{"compound": "amorphous SiO2 with 4.1 OH per nm²", "system": "reaction O-H* + Ru(C6H6)(chd) → O-Ru(C6H6)(chd·H)* (Ru(C6H6)(chd) = (benzene)(1,3-cyclohexadiene)ruthenium) at a full inhibitor layer of acetic acid (bound by AcOH + OH* → C2H3O2* + H2O; 3.4 per nm²), 1.45 nm² cell", "method": "r²SCAN+rVV10", "remark": "a spectator ligand has slipped on or left its metal; one patch of a glass that a learned potential made; the slab has a lower form", "Bader charge of the reacting O atom at the transition state [e]": -1.43, "Bader charge of the reacting H atom at the transition state [e]": 0.23, "Bader charge of the reacting Ru atom at the transition state [e]": 0.66, "Bader charge of the reacting C atom at the transition state [e]": -0.08}
{"compound": "fluorinated α-Al2O3(0001), with 5.1 terminal F and 5.1 bridging F per nm²", "system": "etch step *AlF2 + HF(g) → *AlF2-F + H (on 1 O) (HF splitting its H-F bond), 1.37 nm² supercell", "method": "r²SCAN+rVV10", "remark": "charges from the smooth valence density", "Bader charge of the reacting O atom at the transition state [e]": -1.64, "Bader charge of the reacting Al atom at the transition state [e]": 2.52, "Bader charge of the reacting F atom at the transition state [e]": -0.82, "Bader charge of the reacting H atom at the transition state [e]": 0.80}
{"compound": "amorphous HfO2 surface with an OH density of 6.7 nm⁻²", "system": "reaction MoCl5 → MoCl4* + Cl* at a full inhibitor layer of butylphosphonic acid (bound by BuPO3H2 + OH* → PC4H10O3* + H2O; 3.3 per nm²), 1.19 nm² surface unit cell", "method": "r²SCAN+rVV10", "remark": "an unconfirmed saddle; one patch of a glass that a learned potential made", "Bader charge of the reacting O atom at the transition state [e]": -1.17, "Bader charge of the reacting Hf atom at the transition state [e]": 2.69, "Bader charge of the reacting Mo atom at the transition state [e]": 2.22, "Bader charge of the reacting Cl atom at the transition state [e]": -0.65}